A15 Ti3Ir (space group Pm-3n), Zr substituting for Ir, 1 in 8 by r²SCAN → density of states within about 0.4 eV of the Fermi level 1.265 states/eV per atom
Ca2RhIr3Sn4 (space group C222), As substituting for Sn (site 2 of 3), 1 in 12 by HSE → substitution energy -0.13 eV
Cu₅Sb(010) surface (space group C2/m), 5.6 Å thin film by r2SCAN+SOC → work function 4.56 eV
hcp Ag (space group P63/mmc), Sb substituting for Ag, 3.12% Sb by r²SCAN → density of states within about 0.4 eV of the Fermi level 0.273 states/eV per atom
Ba₂NiSbO₆ (space group Fm3̄m) by BLYP → density of states within about 0.4 eV of the Fermi level 0.384 states/eV per atom
Ta₂VSi₂ (space group P4/mbm) by DFT-LDA → density of states within about 0.4 eV of the Fermi level 0.653 states/eV per atom
La₆P₅S(010) surface (space group C2/m), 6.3 Å thin film by HSE → density of states within about 0.2 eV of the Fermi level 0.300 states/eV per atom
Na₂CaPbCl₆ (space group R3), Cl-site Se (Se_Cl) (site 2 of 2), 1 in every 18 substituted by GGA-PBEsol → net spin moment of the cell 1 μB, largest spin moment on one atom 0.671 μB